{"compound": "wurtzite GaN", "space_group": "P63mc", "system": "interstitial Ni, charge +1, spin 1/2, about Cs symmetry, nucleus: Ga with 4 N at 1.94 to 1.95 Å, 3.92 Å from the atom with the most spin, mean of 2 alike", "method": "HSE", "remark": "the isotropic part lacks core polarization", "smallest-magnitude principal value of the ⁶⁹Ga hyperfine tensor [MHz]": 51.2, "intermediate-magnitude principal value of the ⁶⁹Ga hyperfine tensor [MHz]": 51.3, "principal value of A(⁶⁹Ga) with the greatest magnitude [MHz]": 63.5}